Computed values

| Compound | Symmetry | Theory | Result |
|---|---|---|---|
| Ta₂BS | No. 194 | r2SCAN meta-GGA | interband ε2 at 3 eV 11; interband ε2 at 5 eV 12 |
| Ga₂Zn₂Au₇ | No. 44 | r2SCAN meta-GGA | interband ε2 at 0.5 eV 162; interband ε2 at 0.75 eV 58; interband ε2 at 1 eV 35; interband ε2 at 1.25 eV 26; interband ε2 at 1.5 eV 21; interband ε2 at 2 eV 14 |